First-principles data

At the ωB97M-V//ωB97X-D3(BJ) level, the reactant complex of the gas-phase protolysis Pt(CH3)2(cod) + HBr → Pt(CH3)(cod)Br + CH4 (singlet; cod: 1,5-cyclooctadiene) (remark: not checked against measurements) shows a ΔH(298 K) relative to separated reactants of -28.7 kJ mol⁻¹.

At the r2SCAN-D4//ωB97X-D3(BJ) level, an intermediate of the gas-phase oxidative addition Rh(EtCp) + SiH2Cl2 → RhH(SiHCl2)(EtCp) (triplet spin state, new bonds formed and old bonds not yet broken) (remark: not checked against measurements) shows a ΔH(298 K) relative to separated reactants of -176.4 kJ mol⁻¹.